DFT results

formula	space group	theory	remark	E_f [eV/atom]
Cs2PbSnI6	P4/mmm, no. 123	PET-OMat-S (machine-learned potential)	-	-1.1
Hf2Zr2NbO10	R-3m, no. 166	DFT (r2SCAN)	doubtful: it includes the strain energy of another functional's geometry	-3.5
Au2ZnSnS4	I-42m, no. 121	DFT (PBEsol)	-	-0.2
ordered HfS1.5Se0.5	P3m1, no. 156	PBE+D3(BJ)	-	-1.6
VSTe	P-3m1, no. 164	DFT-LDA	doubtful	-0.7
MoCr2Ge6	C222, no. 21	DFT (r2SCAN)	doubtful: it includes the strain energy of another functional's geometry	0.2
Co3Pd	P-6m2, no. 187	PET-OMat-S (machine-learned potential)	-	0.1
Pt2Cu2InAl	P-6m2, no. 187	PET-OMat-S (machine-learned potential)	-	-0.4
Ti2WAl9	P4/mmm, no. 123	PET-OMat-S (machine-learned potential)	-	-0.2
MoSn	P213, no. 198	PET-MAD-S 1.6 (machine-learned potential)	-	0.3
ordered Mo0.75W0.25S2	Imm2, no. 44	rev-vdW-DF2	-	-1.0
ordered Hg0.5Zn0.5S	P-6m2, no. 187	DFT (PBE)	doubtful: it includes the strain energy of another functional's geometry	-0.3